According to LC-ωPBE-D3(BJ)/SMD//B3LYP-D4, the aqueous cleavage of the Si-As bond of SiH2(OH)-AsH2 (a cluster model of arsenic-doped silicon) by OH⁻ with N(CH3)4⁺ (3 further explicit waters, etchant at 1 mol/L, its parts already together, associative path) (remark: this method missed its lab check) has a free energy of the pre-reaction complex with respect to the isolated reactants at 25 °C of -21.8 kJ mol⁻¹, a free energy of TS1 (Si–O formation with H transfer) relative to the isolated reactants at 25 °C of 38.6 kJ mol⁻¹, a relative free energy ΔG of the adduct IM1 at 25 °C (separated reactants taken as zero) of -1.2 kJ mol⁻¹, a G(INT2) − G(separated reactants) at 25 °C (bond broken, new group on the center) of -35.7 kJ mol⁻¹, a Gibbs energy ΔG of transition state 3 (hydrogen transfer step) with respect to infinitely separated reactants at 25 °C of -25.1 kJ mol⁻¹ and a ΔGPC relative to isolated reactants (T = 25 °C) of -70.7 kJ mol⁻¹.
At the r²SCAN+rVV10//rev-vdW-DF2 level, the surface reaction SiH2I2_ad → SiH2I_ad + I_ad on Si-terminated WSi2(112) (tetragonal phase) in the presence of 12.9 coadsorbed O per nm² (periodic surface cell of 1.24 square nanometres) (remark: the same calculation in rev-vdW-DF2 missed its lab check on clean surfaces' barriers; the surface itself rearranges; may include a further rebuilding of the surface; only an estimate, as no saddle converged) shows a reverse barrier height, Eb,rev, from products at infinite separation on the surface of 1.75 eV and an ETS − E(gas-phase reactant) of 0.87 eV.
According to transition-state theory with Eckart tunneling on PBE0-D3(BJ)//ωB97X-D3(BJ), the gas-phase oxidative addition Ir(hfac)(CO)2 + N2H4 → Ir(hfac)(NH2)2(CO)2 (hfac: hexafluoroacetylacetonate) (remark: the same calculation in ωB97M-V missed its lab check on rates; spin-contaminated; may be far slower at low pressure) has a log10 k_HPL at 100 °C (k in cm³/molecule/s) of -39.0, a log10 k_HPL at 200 °C (k in cm³/molecule/s) of -33.8, a log10 k_HPL at 300 °C (k in cm³/molecule/s) of -30.4 and a log10 k_HPL at 400 °C (k in cm³/molecule/s) of -28.0.
At the HISS level, H interstitial in amorphous In-Sn-Zn-O (In:Sn:Zn = 1:1:1) (sample #1 (150 atoms), Fermi level at the CBM, relative to ½H2) (remark: a learned potential made the glass; the activation energy is too high, to judge by measurements on In-Ga-Zn oxides) shows a combined formation (lowest) and long-range migration energy, E_f + Eb, in the +1 charge state of 0.42 eV.
According to r²SCAN, Fe (No. 229) (pure shear stress on the (110) plane in the [001] direction) (remark: functionals differ widely for this metal) has a true stress in shear at 21% strain of 14.8 GPa.
At the ωB97M-V/SMD//B3LYP-D4 level, the Ti–N bond-breaking reaction of TiF3-NHTi(OH)3 (a cluster representing an oxidized titanium nitride surface) with F⁻ in water (extra explicit waters: 3, etchant: 1 M, path: new group binds to the metal first) (remark: this method missed its lab check; the metal has fewer neighbors than in many solids, so may react far more easily than its film; the metal may hold too few waters; ωB97M-V's barriers on metals are below measured ones; forms with a further bridge, which can be much lower, were left out) shows a gas-phase electronic contribution to ΔG‡ at 25 °C of -10.9 kJ mol⁻¹, a solvation contribution to the Gibbs free energy of activation (implicit solvent, 25 °C) of 45.9 kJ mol⁻¹, a contribution of the zero-point energy change to the free energy of activation at 25 °C of -3.4 kJ mol⁻¹, a thermal enthalpy contribution to the Gibbs free energy of activation at 25 °C of -2.5 kJ mol⁻¹ and an entropy correction (-TΔS) to the Gibbs activation energy at 25 °C of 5.3 kJ mol⁻¹.
According to HSE, a substitutional Ga dopant next to interstitial Mn in Si (charge 0, spin 2, about Cs symmetry, nucleus: Si with 4 Si at 2.33 to 2.42 Å and 1 Mn at 2.49 Å, 2.49 Å from the atom with the most spin, mean of 2 alike) (remark: the isotropic part lacks core polarization) has a ²⁹Si isotropic hyperfine coupling constant of 6.71 MHz and an anisotropic ²⁹Si hyperfine constant b (A∥ = a + 2b) of 1.03 MHz.
According to PBE0-D3(BJ) on r²SCAN+rVV10 geometries, the reaction Si-Si + HCl → Si-Cl + H-Si of one molecule with one Si-Si bond in a-Si:H with C_H = 10 at.% (simulation cell: H12Si108) (for cleavage of one 2.29 Å bond selected for a low saddle-point energy, between the attacked Si (bonded to 4 Si) and the leaving Si (bonded to 4 Si, at 62°, 111° and 138° to the bond)) (remark: a learned potential made the glass) has a calculated Eg(Γ) before the molecule arrives of 2.23 eV and a calculated Γ-point band gap of the supercell in the pre-reaction complex of 2.23 eV.
At the RPBE ΔSCF on r²SCAN+rVV10 geometries level, a surface Cu atom (bonded to 9 Cu, and to I of the adsorbate; level with the adsorbate-free surface's top heavy atom; one of 3 alike) beside intact adsorbed CF3I on bare Cu(111) (coverage 1.14 per nm²) (remark: its lab check passed, but had no case like this) shows a Cu 2p3/2 binding energy (referenced to the Fermi level, calibrated to one measured line) of 932.74 eV and a Cu 2p3/2 binding energy shift relative to the substrate peak of -0.07 eV.
At the r²SCAN+rVV10//rev-vdW-DF2 level, the reaction Zn(C2H5)2* → Zn(C2H5)* + C2H5* on Ir(111) precovered with 2.5 Me-amd per nm² (1.61 nm² cell, Me-amd: N,N'-dimethylacetamidinate) (remark: the same calculation in rev-vdW-DF2 missed its lab check on clean surfaces' barriers; the saddle is mainly another motion than the bond's breaking) shows an ETS − E(gas-phase reactant) of -1.51 eV.
At the rev-vdW-DF2 level, an ordered monolayer of the phosphonic acid C12H27O3P (R-PO(OH)2 → RPO3* + H2, R = dodecyl) on bare (110)-oriented NiAl surface (grafting density 4.33 molecules/nm², 1 per simulation cell) shows a n(gauche) for the tail bonds of 0 per cell, a mean count of surface attachment bonds of 4 per molecule, a mean d(O_mol–Al_surf) of 1.90 Å and an adsorbate–surface O–Ni bond length of 2.09 Å.
At the TASK level, a silicon vacancy close to the Si(001)/Si2N2O interface (0.9 Å into the Si from interface 1, at a site bonded to 2 N + 2 Si) (remark: one site in one model; shallow levels aren't counted; a nearby site is lower; a lower state of another sort isn't counted; includes a wider rearrangement of the stack; the carrier is trapped on other atoms nearby; its rebonding leaves an atom further out short of a bond) shows a charge state of lowest formation energy with EF at the silicon valence band edge of 1 e and a thermodynamically stable charge state for EF at the Si CBM of -1 e.
At the HISS level, Nb on Mg's site in MgO (Fm-3m) (net spin 0 μB at charge +3 and 1 μB at charge +2) (remark: this method missed its lab check) shows a (3+/2+) triple donor level above the valence band of 3.04 eV and a (3+/2+) triple donor level below the conduction band of 4.77 eV.
At the rev-vdW-DF2//r²SCAN+rVV10 level, the reaction Sn* + 4 F* + 3 SiI4(g) → Sn vacancy + SnFI3(g) + 3 SiFI3(g) at a top Sn atom (originally bonded to 5 O and 1 F) on fluorinated rutile SnO2(110) surface with F coverage of 9.3 nm⁻² (in-plane supercell area: 1.29 nm2) (remark: r2SCAN+rVV10 missed its lab check on which materials etch; sensitive to the slab's thickness) shows an overall ΔE per removed atom of 1.20 eV.
According to HSE06-D3//r²SCAN+rVV10, SiF4 adsorbed on GaN(0001) with OH on 3/4 of the top Ga atoms and H2O on the remaining 1/4 (molecular adsorbate, areal density 0.95 nm⁻²) (remark: not checked against measurements; the slab has an unscreened polarization field; the surface is metastable, as it has a lower form; a bond of the surface opens) has an E_ads (negative for stable adsorption) of -1.06 eV.
According to r²SCAN+rVV10//rev-vdW-DF2, the H-transfer step from adsorbed C2H6 to the Rh(100) surface, C2H6* → C2H5* + H* (remark: the same calculation in rev-vdW-DF2 missed its lab check) has an activation energy (Ea) relative to the adsorbed reactant state of 0.39 eV and an ETS − E(gas-phase reactant) of -0.04 eV.